Calculated properties

formula	space group	case	theory	remark	result
HfNbC2	P-6m2	using the TiNbC2 cell parameters	AM05	-	density of states within about 0.2 eV of the Fermi level 0.631 states/eV per atom; mean Fermi velocity 3.269 10⁵ m/s
La2CoHfO6	P4/mmm	-	GGA-PBEsol	-	formation energy -2.94 eV/atom
InSb3Te6	-	ultrathin sheet	PBEsol+D3	doubtful	ionization energy 4.93 eV
Ni3Zn5O8	P3m1	-	PBE+U	-	largest spin moment on one atom 1.800 μB
ScInSn	F-43m	-	GGA-PBE	-	density 5.571 g/cm³; mean distance to the nearest neighbour 2.998 Å; lattice constant a 6.925 Å; mean distance from the In site to its 8 nearest neighbours 2.998 Å
La2SSe2	P-6m2	+2.4% biaxial strain parallel to (10-10)	GGA-PBE	-	lattice constant c 9.664 Å; density 4.329 g/cm³; mean distance to the nearest neighbour 2.944 Å; shortest distance from S to its first shell of neighbours 2.674 Å; longest distance from S to its first shell of neighbours 2.677 Å; strain normal to the (10-10) plane -2.510 %
WGeO4	Cmmm	-	PET-MAD-S 1.6 (machine-learned potential)	-	shear modulus (Hill average) 142.2 GPa; Young's modulus (Hill average) 361.8 GPa; Poisson's ratio (Hill average) 0.272; longitudinal speed of sound in a polycrystal 7.228 km/s; transverse speed of sound in a polycrystal 4.043 km/s; elastic Debye temperature 617.9 K
Au5As	R32	-	SevenNet-l3i5 (machine-learned potential)	-	lowest optical phonon at the zone centre (negative if imaginary) -55.84 cm⁻¹
In2GaYN4	P3m1	-	GGA-PBEsol	-	hole mass (harmonic mean over directions) 0.337 m_e
LiPdVF6	P-31c	-	PBE+U	-	lattice constant a 5.208 Å; lattice constant c 9.359 Å
Na11Tl3Mn2O9	P3	-	PBE+U	-	largest spin moment on one atom 4.500 μB
LuGaPAs	Pmm2	-	PBE+D3	-	volume 26.1 Å³/atom
Ga3AlN4	P-43m	-1% [111] uniaxial strain	rSCAN	-	energy relative to the unstrained cell 1.464 meV/atom; uniaxial stress, positive in tension -3.973 GPa
KLiSO	P3m1	-	PBE+D3	-	volume 20.6 Å³/atom
Th2SbN2	I4/mmm	-	r²SCAN	-	lowest optical phonon at the zone centre (negative if imaginary) 62.13 cm⁻¹
PbTiO2S	P4/mmm	-	GGA-PBEsol	doubtful: the gap is so narrow that the bands may be crossed or inverted	computed band gap 0.05 eV